{"formula": "orthorhombic Ag₂SO₄", "sg": "Fddd", "xc": "r2SCAN+D4", "electron effective mass [m_e]": 0.46}
{"formula": "YBCO (YBa2Cu3O7)", "case": "+0.75% shear strain between [010] and [100]", "xc": "PET-OMat-S (machine-learned potential)", "energy relative to the unstrained cell [meV/atom]": 0.207, "shear stress [GPa]": 0.634}
{"formula": "InGaAl₅As₇", "sg": "Cm", "case": "uniaxially strained by +1% along [010]", "xc": "GFN1-xTB (tight binding)", "energy relative to the unstrained cell [meV/atom]": 0.445, "uniaxial stress, positive in tension [GPa]": 0.615}
{"formula": "GaAl₂Sb₃", "sg": "I4̄m2", "case": "uniaxially strained by -0.5% along [001]", "xc": "PBEsol", "electron effective mass [m_e]": 0.07}